| crystal | system | method | remark | result |
|---|---|---|---|---|
| substitutional Ni at the Ti site 0.4 Å below the Si/Ti-terminated TiSi(210) surface | cell axes ordered b < c < a | BEEF-vdW on rescaled rev-vdW-DF2 geometries | the same calculation in rev-vdW-DF2 missed its lab check on pure metals | substitution energy (Ni taken from ferromagnetic solid Ni, Ti returned to solid Ti) 0.79 eV; segregation energy (from the like site 5.1 Å deep, negative if this site is favored) -1.31 eV |
| Br in place of one Ti atom 4.6 Å below the Si/Ti-terminated C54-TiSi2(131) surface | axes a < b < c, Br relaxes off the site | rev-vdW-DF2 | this method missed its lab check on pure metals; a host atom moved far off its site; metastable, as a structure with a displaced host atom lies lower | substitution energy (Br taken from gaseous HBr minus ½ H2, Ti returned to solid Ti) 5.28 eV |